First-principles data

Q: What does LAK on r²SCAN geometries give for an O atom (bonded to 1 In and 2 Ga; 3.89 Å from the defect) at an O vacancy with two H 3.9 and 4.1 Å away (charge 0; as two H on metals; the missing O was bonded to 3 Ga; the metals nearest to the vacant site are Ga at 2.1 Å, Ga at 2.1 Å, Ga at 2.8 Å, Ga at 2.9 Å and Ga at 2.9 Å) in a-InGaO (In:Ga = 1:5) (remark: such values missed their lab check; a learned potential made the glass; includes a lasting rearrangement of the glass)?
A: The quadrupole coupling C_Q of ¹⁷O is 5.83 MHz.

Q: What does LAK on r²SCAN geometries give for an O atom (neighbours Zn at 1.95 Å (which has 4 O), Zn at 2.12 Å (4 O), In at 2.19 Å (5 O), In at 2.35 Å (6 O); 2.2 Å from the defect) at an O vacancy (charge +2; the missing O was bonded to 1 In and 4 Zn; nearest metals Zn at 2.0 Å, Zn at 2.1 Å, Zn at 2.3 Å, In at 2.4 Å and Zn at 3.0 Å) in a-InZnO (In:Zn = 1:3) (remark: such values missed their lab check; a learned potential made the glass; includes a lasting rearrangement of the glass)?
A: The quadrupole coupling C_Q of ¹⁷O is 2.51 MHz and the field-gradient asymmetry η is 0.63.

Task: estimate the HSE06 on r²SCAN geometries result for an O atom (bonded to 1 In, 2 Ga and 1 Zn; 3.54 Å from the defect) at interstitial H (charge -1; as a hydroxyl; nearest metals Ga at 2.3 Å, Ga at 2.5 Å, In at 2.6 Å, In at 3.1 Å and In at 3.2 Å) in a-In–Ga–Zn–O with cation ratio In:Ga:Zn = 3:2:1 (remark: such values missed their lab check; a learned potential made the glass; metals trap two of the electrons, and in HSE06 such forms are almost never as stable as charge +1; includes a lasting rearrangement of the glass).
Answer: quadrupole coupling C_Q of ¹⁷O 2.98 MHz

Task: estimate the LAK on r²SCAN geometries result for an O atom (bonded to 4 In; 3.09 Å from the defect) at an O vacancy holding two H (charge 0; as two H on metals; the missing O was bonded to 2 In and 2 Zn; nearest metals In at 2.1 Å, Zn at 2.3 Å, In at 2.4 Å, Zn at 2.6 Å and Zn at 3.7 Å) in amorphous In-Ga-Zn oxide (In:Ga:Zn = 5:1:3) (remark: such values missed their lab check; a learned potential made the glass).
Answer: quadrupole coupling C_Q of ¹⁷O -1.86 MHz

Task: estimate the HSE06 on r²SCAN geometries result for an O atom (bonded to 2 Ga and 1 Zn; to 3 Ga without the defect; 3.12 Å from the defect) at an O vacancy (charge +2; the missing O was bonded to 2 Ga and 1 Zn; nearest metals Zn at 2.2 Å, Ga at 2.4 Å, Ga at 2.9 Å, Zn at 3.3 Å and Ga at 3.3 Å) in amorphous Ga-Zn oxide (Ga:Zn = 5:1) (remark: such values missed their lab check; a learned potential made the glass; includes a lasting rearrangement of the glass).
Answer: quadrupole coupling C_Q of ¹⁷O 6.12 MHz

Task: estimate the LAK on r²SCAN geometries result for an O atom (bonded to 3 In and 1 Zn; 2.89 Å from the defect) at interstitial H (charge -1; as a hydroxyl; nearest metals In at 2.6 Å, In at 2.7 Å, In at 2.8 Å, Zn at 3.2 Å and In at 3.2 Å) in amorphous In-Ga-Zn oxide (In:Ga:Zn = 4:1:1) (remark: such values missed their lab check; a learned potential made the glass; it may ionize in a larger cell; metals trap two of the electrons, and in HSE06 such forms are almost never as stable as charge +1).
Answer: quadrupole coupling C_Q of ¹⁷O -2.55 MHz

Q: What does HSE06 on r²SCAN geometries give for an O atom (bonded to 1 In and 3 Zn; 3.78 Å from the defect) at interstitial H (charge -1; as a hydroxyl; nearest metals Ga at 2.3 Å, Zn at 2.4 Å, Zn at 2.5 Å, Zn at 2.6 Å and In at 2.6 Å) in a-InGaZnO₄ obtained at a quenching rate of 3 K ps⁻¹ (remark: such values missed their lab check; a learned potential made the glass; it may ionize in a larger cell; metals trap two of the electrons, and in HSE06 such forms are almost never as stable as charge +1)?
A: The quadrupole coupling C_Q of ¹⁷O is 2.33 MHz.

Q: What does LAK on r²SCAN geometries give for an O atom (bonded to 2 Ga and 1 Zn; 3.64 Å from the defect) at an O vacancy (charge +2; the missing O was bonded to 2 Ga and 1 Zn; nearest metals Ga at 2.0 Å, Ga at 2.4 Å, Zn at 2.9 Å, Ga at 3.0 Å and Zn at 3.7 Å) in amorphous Ga-Zn oxide (Ga:Zn = 2:1) (remark: such values missed their lab check; a learned potential made the glass; includes a lasting rearrangement of the glass)?
A: The quadrupole coupling C_Q of ¹⁷O is 3.02 MHz.